DFT results

formula & system & method & remark & Zn 2p3/2 core ionization energy (relative to the vacuum level of the surface with no adsorbate, calibrated using one experimental peak) [eV] \\
\hline
(0001) face of wurtzite-structure ZnO after hydroxylation, carrying 5.6 OH bridges per nm² & surface Zn atom (bonded to 4 O; 1.3 Å below the adsorbate-free surface's top heavy atom) beside the adsorbed product of the step OH* + N2H4 → NHNH2* + H2O, adsorption density 0.92 nm⁻² & PBEsol ΔSCF on r2SCAN+rVV10 geometries & the slab has an unscreened polarization field; the slab's own field lowers the top's lines by roughly 0.2 eV against the substrate's; its calibration, in a metal, may not carry over; the product may have lower forms & 1024.70 \\
amorphous InGaZnO$_4$ surface at a coverage of 6.9 OH per nm² & Zn atom (bonded to 3 O of the surface) of the adsorbed product of the step O-H* + O-ZnEt* → (O)2Zn* + C2H6 (earlier: ZnEt2 binds at O-H and loses Et as C2H6), adsorption density 0.86 nm⁻² & PBEsol ΔSCF on r2SCAN+rVV10 geometries & its lab check passed, but had no case like this; one small patch, and a learned potential made the glass; the surface is metastable, as it has a lower form; its calibration, in a metal, may not carry over; the product may have lower forms & 1027.09 \\